Calculations on the band of the symmetric N-C stretch of CH3 bonded to N (mixed with the rock of CH3 bonded to N; one mode per cell) at the reacting site after the step O-H* + SiMe3(NMe2) → O-SiMe2(NMe2)* + CH4 on amorphous SiO2 surface carrying 4.1 × 10¹⁴ OH/cm² (1.5 nm² cell) with r2SCAN+rVV10 (remark: not checked against measurements; one small patch, and a learned potential made the glass; noisy force constants; the product may have lower forms) yield an infrared band strength per cell for out-of-plane polarisation of 0.7 km/mol.